DFT results

In1 Pt1 Y2 in P4/mmm, (110) surface, 7.5 Å thick layer; hybrid DFT (HSE06) (remark: doubtful: it includes the strain energy of another functional's geometry); surface formation energy 1.0 J/m²
Au2 Ga2 Sn1 in P6_3/mmc, (0001) surface, 6.4 Å thick layer; HISS; calculated electronic band gap 0.0 eV
Ba2 Ga1 Sn6 in Fm-3m, (110) surface, 10.8 Å thick layer; DFT (r2SCAN) (remark: doubtful: the cell's symmetry or starting geometry may have kept it from a lower structure); separation of the film's two opposite outermost atomic planes 10.33 Å
Ni2 Se3 Te1 in R-3m; rVV10 (remark: without LO-TO splitting); highest Γ-point phonon frequency 247 cm⁻¹
Al4 Pt2 Ta1 Ti1 in Pmm2; DFT-PBEsol; near-Fermi-level density of states (DOS, window half-width ≈ 0.4 eV) 0.649 states/eV per atom
Sn1 Te3 in P4/mmm, (110) surface, 9.4 Å thick layer; r²SCAN+rVV10; near-Fermi-level density of states (DOS, window half-width ≈ 0.2 eV) 0.398 states/eV per atom
cubic Laves phase YCo2, tantalum atom occupying an yttrium lattice site (TaY), substitution level 1/8; BEEF-vdW; near-Fermi-level density of states (DOS, window half-width ≈ 0.4 eV) 1.214 states/eV per atom; spin polarisation near the Fermi level -50.18 %; total spin moment per cell 13.66 μ_B; largest atomic spin magnetic moment 1.122 μ_B
In1 Sc1 Y1 Zn1 in F-43m, neutral missing indium atom (VIn), 32-atom host supercell, chemical potentials taken from the elemental phases; r²SCAN+SOC; E_form 1.9 eV
Pb3SnS4 in Cmmm, Al substituting for Pb (site 2 of 2), 1 in 12; DFT-PBEsol; lattice parameter a 8.300 Å; b-axis lattice constant 11.73 Å; lattice parameter c 4.113 Å; average nearest-neighbor distance at the 6-coordinate dopant site 2.593 Å; relative change in volume per atom -0.639 %
In2 N1 Zr6 in Fm-3m, phosphorus atom occupying a nitrogen lattice site (PN), substitution level 1/4; DFT (LDA); near-Fermi-level density of states (DOS, window half-width ≈ 0.4 eV) 0.957 states/eV per atom
hafnium monosulfide in I4_1md, (110) surface, 8.3 Å thick layer; hybrid DFT (HSE06) (remark: doubtful: it includes the strain energy of another functional's geometry); surface formation energy 1.8 J/m²
LiHTe in Pmc21, P substituting for Te (site 2 of 2), 12.5% P; HSE06@PBE; calculated largest eigenvalue gap in the neighborhood of the Fermi level 1.407 eV; calculated HOMO-LUMO gap 0.958 eV; total spin moment per cell 1 μ_B; largest atomic spin magnetic moment 0.243 μ_B
Ba1 Co1 Rh1 Sn2 in P4/nmm; r²SCAN+rVV10; average volume per atom 22 A^3/atom
Ge1 K2 Rb2 Si1 Zn2 in Amm2; DFT (r2SCAN); hole conductivity effective mass (directional harmonic mean) 1.161 m_0; G_VRH 8.16 GPa; aggregate Young's modulus Y (VRH) 21.23 GPa; Γ-point frequency of the computational cell's topmost phonon branch 339.8 cm⁻¹; ν (Hill average) 0.301; v_L (polycrystal) 3.051 km s⁻¹
AgGaSTe in Cc, (010) surface, 12.7 Å film; DFT (r2SCAN); surface formation energy 0.3 J/m²
Ag3 Ba1 In1 in I4mm, (100) surface, 5.0 Å thick layer; hybrid DFT (HSE06); calculated electronic band gap 0.0 eV
Al1 Y1, slab cut parallel to the (001) plane, ca. 11 Å thick; HISS; workfunction 3.5 eV
CmCl3 in P6_3/m; DFT (r2SCAN); magnetic moment 1.8 Bohr magnetons per atom
TiRh2Si in I4/mmm, neutral Rh-on-Ti antisite, 32-atom cell, from the pure elements; DFT-PBEsol; E_form 1.6 eV
Ge3 Pb1 Se2 Sn4 Te6 in Pm; hybrid DFT (HSE06) (remark: doubtful: it includes the strain energy of another functional's geometry); excess enthalpy over a mechanical mixture of R3m Sn2Ge2SeTe3 and R3m Sn2Pb2SeTe3 -0.797 meV/atom
Co1 Ga1 Pt1 Ti1 in I-4m2, (100) surface, 3.9 Å thick layer; hybrid DFT (HSE06) (remark: doubtful: it includes the strain energy of another functional's geometry); surface formation energy 2.2 J/m²
WP2 in C2/m, (100) surface, 11.1 Å film; r²SCAN+SOC (remark: doubtful: it includes the strain energy of another functional's geometry); surface formation energy 1.6 J/m²
Fe8 Ni1 Y3 in R-3m, neutral nickel-on-iron antisite defect (NiFe) (7-fold site), calculated in a cell of 36 atoms; DFT-PBEsol; average displacement of first-nearest-neighbor atoms away from the defect site 0.018 Å; largest host-atom relaxation distance 0.041 Å
Zr4Si4Te2SeS in I4mm; LDA (VWN) (remark: doubtful: it includes the strain energy of another functional's geometry); excess enthalpy over a mechanical mixture of P4mm Zr2Si2TeSe and P4mm Zr2Si2TeS 2.004 meV/atom